According to spline MEAM (force field), the (111) facet of α-W (6.4 Å thick) has a specific surface energy of 3.8 J/m2. In the lab, W (Im-3m) shows a mean surface energy of 2.8 J/m² (crystal-vapor).